Simulation summary

TaW5Re [Fmm2, no. 42]
functional: GGA-PBEsol
ΔHf: 0.01 eV atom⁻¹

C6H6S6 [P2_1/c, no. 14]
functional: r2SCAN+D3(BJ)
calculated lowest direct band-gap energy E_dir: 2.525 eV

Al3N2As [Cmc2_1, no. 36], +1.5% (001) biaxial strain
functional: HSE
distance from N to its farthest first-shell neighbor: 1.979 Å
lattice strain Δd/d0 of the (001) planes: -0.909 %

PbCd3S4 [Pm]
functional: TM
remark: doubtful: it relaxed to a cell whose proportions differ from the given one's by over 8%
ΔHf: -0.52 eV atom⁻¹

GaAlPAs [Pmm2]
functional: HSE
calculated band gap: 1.91 eV

ScTi3P2 [I4mm]
functional: r2SCAN+SOC
D(E) averaged from about 0.2 eV below to about 0.2 eV above EF: 0.745 states/eV per atom

SnSe [I4/m, no. 87], at p = 1 GPa
functional: HSE
volume change: -6.991 %

NdAuIn3 [I4mm, no. 107]
functional: PET-OMat-S (machine-learned potential)
remark: without LO-TO splitting
top zone-centre optical mode: 186 1/cm

AgCNO [Pnnm, no. 58]
functional: GGA-PBEsol
calculated band gap: 2.14 eV

Sn2Cd2SeTe3 [I4/mmm, no. 139]
functional: r²SCAN
ΔHf: -0.36 eV atom⁻¹

face-centered cubic Ru, -1% (111) biaxial strain
functional: LDA
D(E) averaged from about 0.2 eV below to about 0.2 eV above EF: 1.004 states/eV per atom
average Fermi velocity: 7.212 10⁵ m/s
E(ε) − E(0): 6.861 meV per atom
average in-plane stress (tensile positive): -8.314 GPa

W2VCr2N5 [R3m, no. 160]
functional: r²SCAN
remark: doubtful
calculated band gap: 0.00 eV